At the r²SCAN+rVV10 level, a rhombohedral LaCuO3(01-12)/ilmenite-type CaSnO3(10-14) junction shows a shortest distance across of 2.10 Å and an interface dipole of -2.17 eV.

At the r²SCAN+rVV10 level, Fm-3m VH2(111) on R-3c InF3(01-12), fit 2 shows a shortest distance across of 1.99 Å and an interface dipole of -1.25 eV.

At the r²SCAN+rVV10 level, a cubic LaMg(100)/antifluorite Na2O(111) junction shows a shortest distance across of 2.08 Å and an interface dipole of 1.05 eV.

According to r²SCAN+rVV10, an orthorhombic Pt3Ge2(100)/orthorhombic Si2CN4(100) junction has a shortest distance across of 2.09 Å and an interface dipole of -0.430 eV.

According to r²SCAN+rVV10, R-3m Sb(0001) on P21/c TaON(100) has a shortest distance across of 2.82 Å and an interface dipole of -0.878 eV.

At the r²SCAN+rVV10 level, P-6m2 WC(10-10) on Pm-3m Ca3PN(100), fit 2 shows a shortest distance across of 1.24 Å and an interface dipole of 3.23 eV.

According to r²SCAN+rVV10, an anti-Ruddlesden–Popper Ca4Bi2O(001)/cubic Si(111) junction, fit 3 has a shortest distance across of 2.82 Å.

According to r²SCAN+rVV10, I4/mcm Co2B(101) on Cmce KO(110) has a shortest distance across of 1.88 Å and an interface dipole of 2.75 eV.

According to r²SCAN+rVV10, a δ-NbN(100)/tetragonal Zr3GeO8(001) junction has a shortest distance across of 1.93 Å and an interface dipole of -1.70 eV.

At the r²SCAN+rVV10 level, a cubic CoAl2O4(100)/rhombohedral Cs2O(10-14) junction shows a shortest distance across of 1.69 Å.

According to r²SCAN+rVV10, a monoclinic Nb2O5(100)/trigonal SiO2(10-10) junction has a shortest distance across of 1.64 Å.

At the r²SCAN+rVV10 level, a bcc Li(111)/hexagonal MoS2(0001) junction shows a shortest distance across of 2.41 Å and an interface dipole of -1.87 eV.